Computed values

Formula & Symmetry & Method & Result \\
\hline
MnCuRb$_2$S$_4$ & Fddd & r2SCAN+rVV10 & average net Bader charge per Rb atom 0.83 e; average net Bader charge per Cu atom 0.55 e; average net Bader charge per Mn atom 1.16 e; average net Bader charge per S atom -0.85 e \\
SnNi$_2$Hf$_2$ & Cmmm & r2SCAN & average net Bader charge per Hf atom 1.52 e; average net Bader charge per Ni atom -1.16 e; average net Bader charge per Sn atom -0.73 e \\
La$_3$BaTe$_4$ & Cmmm & r2SCAN+rVV10 & average net Bader charge per Ba atom 1.26 e; average net Bader charge per La atom 1.54 e; average net Bader charge per Te atom -1.47 e \\
Mg2Pd8Sn & C2/m & r2SCAN & average net Bader charge per Mg atom 1.60 e; average net Bader charge per Pd atom -0.51 e; average net Bader charge per Sn atom 0.85 e \\
AlSrSbO$_5$ & C2/c & r2SCAN & average net Bader charge per Sr atom 1.65 e; average net Bader charge per Al atom 2.56 e; average net Bader charge per Sb atom 3.15 e; average net Bader charge per O atom -1.47 e \\
ZnCdGe$_2$As$_4$ & I$\bar{4}$ & r2SCAN & average net Bader charge per Cd atom 0.53 e; average net Bader charge per Zn atom 0.59 e; average net Bader charge per Ge atom 0.53 e; average net Bader charge per As atom -0.55 e \\
AlIrSc$_2$ & P4/mmm & r2SCAN & average net Bader charge per Sc atom 1.50 e; average net Bader charge per Ir atom -2.07 e; average net Bader charge per Al atom -0.94 e \\
IrCo$_5$Fe$_6$ & Immm & r2SCAN & average net Bader charge per Fe atom 0.37 e; average net Bader charge per Co atom -0.19 e; average net Bader charge per Ir atom -1.25 e \\